First-principles data

Crystal & Space group & System & Theory & Result \\
\hline
tantalum chromium phosphide (TaCrP$_{8}$) & C2 & (001)-plane biaxial strain: +1% & r²SCAN & density of electronic states g(E) within roughly 0.2 eV on either side of the Fermi level 0.243 states/eV per atom \\
Na$_{6}$CS & Pmmm & - & GGA-PBEsol & formation energy from the elements 0.15 eV/atom \\